First-principles data

crystal	symmetry	case	theory	remark	result
trigonal intermetallic Li$_{3}$SmBi$_{2}$	P$\bar{3}$m1	-	DFT-PBEsol	-	spin polarisation in the vicinity of the Fermi level 86.35 %; max. atomic spin moment m$_{s}$ 5.571 μB
rhombohedral yttrium nickelate (YNiO$_{3}$)	R$\bar{3}$c	neutral V$_{\mathrm{Y}}$, 40-site supercell	DFT-PBEsol	doubtful	spin polarisation in the vicinity of the Fermi level 0.99 %
Ni2Cu	I41/amd	(001) surface, 10.5 Å film	DFT-r2SCAN	doubtful	spin polarisation in the vicinity of the Fermi level -74.45 %
FeCo2Ga4	I4/mmm	neutral Fe-on-Ga antisite, 28-atom cell	DFT-PBEsol	-	spin polarisation in the vicinity of the Fermi level -3.37 %
monoclinic iron cobalt arsenide FeCoAs$_{4}$	P2/m	neutral V$_{\mathrm{As}}$ (next to 1 As, 2 Co and 1 Fe), 24-site supercell	DFT-r2SCAN	-	spin polarisation in the vicinity of the Fermi level 6.14 %; M$_{tot}$ per cell 3.009 μB; max. atomic spin moment m$_{s}$ 2.084 μB
Ru2CoAl3	P4/mmm	(101) surface, 8.4 Å film	mTASK	-	spin polarisation in the vicinity of the Fermi level -22.62 %; max. atomic spin moment m$_{s}$ 1.374 μB
rhombohedral strontium molybdenum fluoride SrMoF$_{6}$	R$\bar{3}$	In$_{\mathrm{Mo}}$, sublattice concentration 1/4	DFT-r2SCAN	-	spin polarisation in the vicinity of the Fermi level 100 %; M$_{tot}$ per cell 5 μB; max. atomic spin moment m$_{s}$ 1.047 μB
tetragonal intermetallic EuZn$_{2}$Sn$_{2}$(100) surface	P4/nmm	6.8 Å slab	DFT-PBEsol	-	spin polarisation in the vicinity of the Fermi level 69.84 %; max. atomic spin moment m$_{s}$ 6.893 μB